CoMnS3 (space group P21/m) by GGA-PBEsol -> density of states within about 0.2 eV of the Fermi level 0.453 states/eV per atom, spin polarisation near the Fermi level -21.04 %, largest spin moment on one atom 2.183 μB
Ti<sub>4</sub>SbN<sub>2</sub>S (space group P-6m2), neutral N monovacancy, supercell of 32 atoms by r2SCAN+SOC -> density of states within about 0.4 eV of the Fermi level 0.561 states/eV per atom
MnBiO4 (space group I41/amd), (110) surface, 7.7 Å film by r2SCAN+rVV10 -> work function 6.02 eV
MgZnPbMnO6 (space group R3) by HSE -> largest spin moment on one atom 2.960 μB
Ga<sub>5</sub>AlN<sub>6</sub> (space group Pm), neutral Ga monovacancy (site 1 of 5), 24-atom simulation cell, with respect to the elemental phases by MACE-MPA-0 (machine-learned potential) -> defect formation energy 7.28 eV
Zr<sub>4</sub>S<sub>5</sub>SeTe<sub>2</sub> (space group Pm), Br-for-S substitution (site 5 of 5), sublattice concentration 1/15 by r2SCAN+D3(BJ) -> density of states within about 0.4 eV of the Fermi level 0.286 states/eV per atom
In3N2P (space group Imm2), (100) surface, 5.6 Å film by HISS -> theoretical smallest direct gap 1.975 eV
TiMnO<sub>4</sub> (space group P2<sub>1</sub>/c) by r²SCAN -> lattice constant a 5.354 Å, lattice constant b 4.508 Å, lattice constant c 5.333 Å
Y<sub>2</sub>OS<sub>2</sub> (space group P2<sub>1</sub>/c) by GGA-PBEsol -> energy of formation -2.73 eV/atom
Nb<sub>2</sub>CN (space group P6<sub>3</sub>/mmc) by r2SCAN+SOC -> density of states within about 0.4 eV of the Fermi level 0.376 states/eV per atom
ordered Ga<sub>0.4</sub>Al<sub>0.6</sub>Sb (space group I-4m2), neutral Ga monovacancy, 30-atom simulation cell, with respect to the elemental phases by GGA-PBEsol -> defect formation energy 2.42 eV
PbZrF<sub>6</sub>(110) (space group Cmme), 6.2 Å thick by HSE -> ionization energy 9.23 eV